{"formula": "quartz (SiO2)", "sg": "P3221", "case": "substitutional As impurity at the Si site next to a substitutional Mg impurity at the Si site, charge 0, spin 1/2, about C1 symmetry, nucleus: Mg with 4 O at 1.81 to 1.92 Å, part of the defect, 1.9 Å from the atom with the most spin", "xc": "HSE", "remark": "HSE06, which gave the structure, may spread the hole too far; the isotropic part lacks core polarization", "²⁵Mg Fermi contact term a_iso [MHz]": 4.59, "dipolar hyperfine constant b(²⁵Mg) with A∥ = a + 2b [MHz]": 0.16}
{"formula": "magnesium oxide MgO", "case": "interstitial O, charge -1, spin 1/2, about D3d symmetry, nucleus: Mg with 6 O at 1.85 to 2.25 Å, 1.85 Å from the atom with the most spin, mean of 6 alike", "xc": "PBEsol on HSE06 geometries", "remark": "this charge is never the stable one; the isotropic part lacks core polarization", "²⁵Mg Fermi contact term a_iso [MHz]": 2.88, "dipolar hyperfine constant b(²⁵Mg) with A∥ = a + 2b [MHz]": -0.22}